r²SCAN+rVV10 gives the reaction Si-O + HF → Si-F + H-O of one molecule with one Si-O bond in fluorinated silica glass (SiOF) at 7 at.% F (simulated as Si36F8O68) (molecular precursor state at one 132° Si–O–Si bridge selected for a low transition state, bond to be broken 1.63 Å, 4 O on the attacked Si, 2 Si on the leaving O) (remark: the glass is a bond-switching model) an attacked-Si Bader charge of 3.28 e, a net atomic charge of the leaving O from Bader analysis of -1.62 e, a Bader charge q of the F from the incoming molecule of -0.79 e and an atoms-in-molecules (AIM) net charge of the transferred hydrogen of 0.78 e. r²SCAN+rVV10 gives the reaction Si-C + NH3 → Si-NH2 + H-C of one molecule with one Si-C bond in hydrogenated amorphous silicon carbonitride (SiCN:H) with 39% H (modelled as Si36N22C28H54) (at one 1.89 Å bond picked for a low product, with the attacked Si bonded to 1 H, 1 N and 2 C, and the leaving C to 1 H and 3 Si at angles of 90°, 110° and 146° to the bond, at the transition state) (remark: the glass is a bond-switching model) an attacked-Si Bader charge of 2.82 e, a net atomic charge of the leaving C from Bader analysis of -1.93 e, a Bader charge q of the N from the incoming molecule of -1.41 e and an atoms-in-molecules (AIM) net charge of the transferred hydrogen of 0.49 e. r²SCAN+rVV10 predicts that the reaction Si-Si + H2O → Si-OH + H-Si of one molecule with one Si-Si bond in amorphous SiO_x network with stoichiometry x = 1.5 (represented by Si44O66) (at one 2.42 Å bond picked for a low transition state and for a low product, with the attacked Si bonded to 2 O and 2 Si, and the leaving Si to 2 O and 2 Si at angles of 102°, 111° and 117° to the bond, before the molecule comes) (remark: the glass is a bond-switching model) has an attacked-Si Bader charge of 1.64 e and a net atomic charge of the leaving Si from Bader analysis of 1.68 e. r²SCAN+rVV10 predicts that the reaction Si-OH + H2 → Si-H + H2O of one molecule with one Si-OH bond in amorphous SiO2 (OH/Si = 1/6, modeled as Si36O75H6) (at one 1.62 Å bond picked as typical, with the attacked Si bonded to 4 O, and the leaving O to 1 H and 1 Si at an angle of 116° to the bond, at the transition state) (remark: the glass is a bond-switching model) has an attacked-Si Bader charge of 3.21 e, a net atomic charge of the leaving O from Bader analysis of -1.34 e, a net Bader charge on the reacting molecule's attacking H of -0.55 e and an atoms-in-molecules (AIM) net charge of the transferred hydrogen of 0.50 e.